Computed values

| Compound | Symmetry | Case | Functional | DOS within ~0.2 eV of E_F [states/eV per atom] |
|---|---|---|---|---|
| Ti7Rh | Immm, #71 | - | HISS | 0.757 |
| ordered Mg1.5Zn1.5Ga | Cmcm, #63 | (010) surface, 10.2 Å slab | WC | 0.308 |